DFT results

Cd3HgSTe3 (space group P3m1) was studied in HSE06, where its computed band gap equals 0.6 eV.